First-principles data

LDA run on orthorhombic TiNbO4 (Cmmm, orthorhombic) finished: cell length a = 6.555 Å, b = 6.675 Å, c-axis length = 2.938 Å, density = 5.290 g cm⁻³, mean nearest-neighbor separation = 1.967 Å, shortest interatomic distance d_min = 1.958 Å